DFT results

With r2SCAN+U+rVV10, we obtain for Ag3MnCl8 in C2/m a total magnetic moment per atom of 0.00 μ_B/atom.
Calculations on GeLaMg2Si in I4mm with r2SCAN meta-GGA yield an elastic constant C11 of 133 GPa, an elastic constant C12 of 32.9 GPa, an elastic constant C13 of 39.2 GPa, an elastic constant C33 of 112 GPa, an elastic constant C44 of 38.7 GPa and an elastic constant C66 of 53.3 GPa.
Calculations on TaTc in Pm-3m with r2SCAN meta-GGA (remark: metallic, and in good metals electrons carry most of the heat) yield a K/G of 1.92, a vl of 5.65 km/s, a shear wave velocity of 3.13 km/s, an average elastic wave velocity vm of 3.49 km/s, a Debye temperature θD of 413 K and a minimum lattice thermal conductivity of 1.0 W/mK.
With r2SCAN+U, we obtain for LiO4Ti2 in P2/m a total magnetic moment per atom of 0.07 μ_B/atom.
With r2SCAN meta-GGA, we obtain for barium borophosphate (BaBPO5) in P3121 an avg. Bader vol. (Ba) of 23.4 Å3, an avg. Bader vol. (B) of 1.2 Å3, an avg. Bader vol. (P) of 2.8 Å3 and an avg. Bader vol. (O) of 15.1 Å3.
Calculations on CoO6TeY in P-31c with r2SCAN+U yield a G-modulus of 84.4 GPa, an E-modulus of 217 GPa, a transverse contraction ratio of 0.29, a ρ of 5.79 g/cm^3, a bulk modulus −V(∂P/∂V) of 167 GPa and an A^U of 0.43.
With r2SCAN meta-GGA, we obtain for Ni3PdAl4 in P4/mmm an elastic constant C11 of 303 GPa, an elastic constant C12 of 68.0 GPa, an elastic constant C13 of 151 GPa, an elastic constant C33 of 222 GPa, an elastic constant C44 of 119 GPa and an elastic constant C66 of 38.4 GPa.
Calculations on Nd6O12W in R-3 with r2SCAN meta-GGA yield an ab-plane hole mass of 2.8 m₀ and a c-axis hole effective mass of 9.9 m₀.
With r2SCAN meta-GGA, we obtain for CmNiPb in Pnma a cell volume per atom of 21.9 Å3/atom.
With r2SCAN meta-GGA, we obtain for F8MgRb6 in Fm-3m an enthalpy of formation of -3.06 eV/atom.
Calculations on GaI4KTl2 in P2/m with r2SCAN+rVV10 yield a valence-band separation Ev1 − Ev2 of 1.02 eV.
With r2SCAN meta-GGA, we obtain for MnPt6Zr in P4/mmm a magnitude of the Mn quadrupole coupling constant of 3.72 MHz and a max. NQR freq. (Mn) of 1.12 MHz.
Calculations on Ga5Mg6N in R-3c with r2SCAN meta-GGA yield an imaginary dielectric function ε2 (interband only) at 3 eV of 21 and an imaginary dielectric function ε2 (interband only) at 5 eV of 5.2.
Calculations on CrNb2Se6 in P-1 with r2SCAN+rVV10 yield a 3d-projected electron count per Cr site in the occupied bands of 4.8, an occupied Cr 3d band center relative to the Fermi level of -2.48 eV, a 4d-projected electron count per Nb site in the occupied bands of 4.0, a 4p-projected electron count per Se site in the occupied bands of 4.4 and an occupied Se 4p band center relative to the Fermi level of -3.23 eV.
Calculations on Y4ZrN5 in I4/m with r2SCAN meta-GGA yield an elastic constant C16 of 2.9 GPa.
Calculations on Hf2GaN in P63/mmc with r2SCAN meta-GGA yield a lightness in the CIE L*a*b* color space of 77, an a* of -1, a colour coordinate b* of -4 and a CIELAB chroma C* of 4.
With r2SCAN meta-GGA, we obtain for Ag2FS in Imma a shortest Ag–F bond length of 2.28 Å and a shortest Ag–S bond length of 2.51 Å.
With r2SCAN meta-GGA, we obtain for RhPSe in Pca21 an enthalpy of formation of -0.76 eV/atom.
With r2SCAN+rVV10, we obtain for BaS6UZr in P-31c an EFG Vzz (Zr) of -3.81 ×10²¹ V/m², a Zr-site field-gradient asymmetry parameter of 0.00, a magnitude of the Zr quadrupole coupling constant of 16.2 MHz, a max. NQR freq. (Zr) of 4.87 MHz, an EFG Vzz (S) of 1.58 ×10²¹ V/m² and a S-site field-gradient asymmetry parameter of 0.59.
With r2SCAN+rVV10, we obtain for C17H15N3OS in P-1 an average partial charge on carbon by Bader partitioning of 0.18 e, an average partial charge on hydrogen by Bader partitioning of 0.05 e, an average partial charge on oxygen by Bader partitioning of -1.15 e, an average partial charge on nitrogen by Bader partitioning of -0.96 e and an average partial charge on sulfur by Bader partitioning of 0.18 e.
Calculations on AuIn2Na3 in Fd-3m with r2SCAN meta-GGA (remark: metallic, and in good metals electrons carry most of the heat) yield a Wiedemann–Franz estimate of κe at T = 300 K of 9.7 W/mK, a K/G of 2.04, a vl of 3.03 km/s, a shear wave velocity of 1.65 km/s, an average elastic wave velocity vm of 1.84 km/s, a Debye temperature θD of 186 K and a minimum lattice thermal conductivity of 0.40 W/mK.
With r2SCAN meta-GGA, we obtain for Ir3Ni in C2/m a calculated Eg of 0.00 eV.
With r2SCAN meta-GGA, we obtain for Ti2NbMo2 in R-3m a lightness in the CIE L*a*b* color space of 80, an a* of 0.00, a colour coordinate b* of 2 and a CIELAB chroma C* of 2.
Calculations on Dy2PrTe6Tl3 in C2/m with r2SCAN+rVV10 yield an effective mass of electrons along the crystallographic a axis of 0.39 m₀, an electron effective mass along b of 0.45 m₀ and a me* (⊥ ab) of 4.1 m₀.
With r2SCAN meta-GGA, we obtain for V2Pd4Cu3 in C2/m an EFG Vzz (V) of -1.84 ×10²¹ V/m², a V-site field-gradient asymmetry parameter of 0.38, a magnitude of the V quadrupole coupling constant of 2.31 MHz and a max. NQR freq. (V) of 0.488 MHz.
With r2SCAN meta-GGA, we obtain for AgCa2O6Ru in R3 an average electron effective mass of 1.70 m₀.
With r2SCAN+U, we obtain for NpO8Te2Tl2 in P-1 a shortest Np–O bond length of 1.79 Å, a shortest Te–O bond length of 1.86 Å and a shortest Tl–O bond length of 2.50 Å.
Calculations on Cu2MgPd8 in C2/m with r2SCAN meta-GGA yield an avg. Bader vol. (Mg) of 5.3 Å3, an avg. Bader vol. (Pd) of 16.4 Å3 and an avg. Bader vol. (Cu) of 11.3 Å3.
With r2SCAN meta-GGA, we obtain for ordered Ga0.25Al0.75N in Cm a 4s-projected electron count per Ga site in the occupied bands of 0.7, a barycentre of the filled part of the Ga 4s band referenced to the valence band edge Ev of -6.96 eV, a 4p-projected electron count per Ga site in the occupied bands of 0.9, a barycentre of the filled part of the Ga 4p band referenced to the valence band edge Ev of -2.91 eV, a 3p-projected electron count per Al site in the occupied bands of 0.8 and a barycentre of the filled part of the Al 3p band referenced to the valence band edge Ev of -3.06 eV.
With r2SCAN+U, we obtain for Ca4MgNi3Si8O24 in C2 a shortest Si–O bond length of 1.59 Å, a shortest Mg–O bond length of 2.05 Å, a shortest Ni–O bond length of 2.06 Å and a shortest Ca–O bond length of 2.33 Å.
Calculations on Al3Au4La2Si in P-4m2 with r2SCAN meta-GGA yield an imaginary dielectric function ε2 (interband only) at 0.5 eV of 57, an imaginary dielectric function ε2 (interband only) at 0.75 eV of 31, an imaginary dielectric function ε2 (interband only) at 1 eV of 27, an imaginary dielectric function ε2 (interband only) at 1.25 eV of 19, an imaginary dielectric function ε2 (interband only) at 1.5 eV of 17 and an imaginary dielectric function ε2 (interband only) at 2 eV of 17.
Calculations on GeIr2Li6 in R-3m with r2SCAN meta-GGA yield a DOS at the Fermi level of 0.37 per eV per atom.